Simulation summary

At the r2SCAN+D3(BJ) level, GaAl2P2As (010) [Imm2] (d_slab = 9.8 Å) shows an electron affinity of 4.47 eV.
According to DFT (LDA), a two-dimensional crystal of W3S5Se [Cm] (2-layer slab) (remark: doubtful) has an electron affinity of 3.90 eV.
According to HSE06@PBE, a two-dimensional crystal of BiSbSeTe2 [C2/m] (1 ML) has an electron affinity of 4.15 eV.
According to DFT (LDA), a two-dimensional crystal of CdI2-type MgI2 (2-layer slab) has an electron affinity of 3.13 eV.
According to HSE06@PBE, B1 MgS (001) (d_slab = 15.5 Å) has an electron affinity of 2.24 eV.
At the DFT-PBE level, a (001)-oriented surface of stishovite (SiO2) (d_slab = 8.1 Å) shows an electron affinity of 4.18 eV. When SiO2 (amorphous) is measured, the electron affinity is 0.9 eV (300 K, approximate).
According to DFT-PBEsol, beta-Sn3N4 (0001) (d_slab = 8.6 Å) has an electron affinity of 5.73 eV.
At the PBE+D3(BJ) level, PbFCl-type BaFI (100) (d_slab = 4.6 Å) shows an electron affinity of 2.29 eV.
At the DFT-PBEsol level, GaAl2P3 (11-20) [P3m1] (d_slab = 5.8 Å) shows an electron affinity of 5.21 eV.
At the DFT (LDA) level, GeSiN2O (010) [Cc] (d_slab = 5.6 Å) shows an electron affinity of 4.30 eV.
At the DFT-HSE06 level, the (0001) surface of α-quartz GeO2 [P3221] (9.6 Å film) shows an electron affinity of 4.48 eV.
At the DFT-PBE level, 3C-AlN (110) (d_slab = 9.3 Å) shows an electron affinity of 3.03 eV. As measured, AlN (phase not stated) has an electron affinity of 1.9 eV (clean surface, approximate).